First-principles data

Compound	Case	Method	Remark	Ea(from adsorbed state, 250 °C) in the Arrhenius rate law [eV]	log10 of the rate constant from the adsorbed state in s⁻¹ at 250 °C	log10 of the reverse rate constant in s⁻¹ at 250 °C	log10 γ (γ = reaction probability per collision) at 250 °C
OH-terminated amorphous HfO2 (6.7 OH nm⁻²)	reaction O-H* + Hf(NMe2)4 → O-Hf(NMe2)3* + HNMe2 (Hf(NMe2)4 = tetrakis(dimethylamido)hafnium) at a full inhibitor layer of (dimethylamino)dimethyl(3,3,3-trifluoropropyl)silane (bound by SiMe2(C2H4CF3)(NMe2) + H* → SiC5H10F3* + C2H7N; 1.7 per nm²), cell footprint 1.19 nm², gas pressure set to 10 Pa	transition-state theory on HSE06-D3(BJ)//r2SCAN+rVV10	not checked against measurements; a surface atom is drawn up, over an unknown barrier; from a constrained structure, not a true saddle; one patch of a glass that a learned potential made; the top may be a constrained point on the way into the layer; with estimated vibrations	1.16	-1.9	7.2	-13.9